First-principles data

MnFeNi6 (P4/mmm) (-1.2% biaxial strain in the (001) plane) was studied in MEAM (force field), where its energy relative to the unstrained structure equals 2.289 meV atom⁻¹ and its average in-plane stress (σ_xx + σ_yy)/2 (tensile > 0) equals -2.752 GPa.
MgCdZnSe3 (P3m1) was studied in DFT (PBEsol), where its softest optical mode frequency at q = 0 (negative if unstable) equals 37.32 cm^-1.
Within SevenNet-l3i5 (machine-learned potential), Mg3CdS4 (P-43m) (-3% biaxial strain in the (111) plane) is found to have a volume per atom of 23 Å^3/atom.
Zr4CAs4 (I4/mmm) was studied in PET-OMat-S (machine-learned potential), where its softest optical mode frequency at q = 0 (negative if unstable) equals 23.52 cm^-1.
LaYAl2O6 (I-42m) (-0.8% uniaxial strain along [100]) was studied in DFT (PBE), where its volume per atom equals 11 Å^3/atom.
SrCaTi2O6 (Fm-3m) was studied in DFT (PBEsol), where its G_H equals 114.3 GPa, its Young's modulus E in the Hill approximation equals 285.1 GPa, its elastic tensor component C11 equals 359.7 GPa, its elastic tensor component C12 equals 102.6 GPa and its elastic tensor component C44 equals 105.7 GPa.
ScGaN2 (P4/mmm) (on the lattice of ScInN2) was studied in DFT (PBE), where its incompressibility equals 101 GPa.
MgHgZnTe3 (P3m1) was studied in PBE+D3 (remark: doubtful: it includes the strain energy of another functional's geometry), where its formation energy equals -0.4 eV/atom.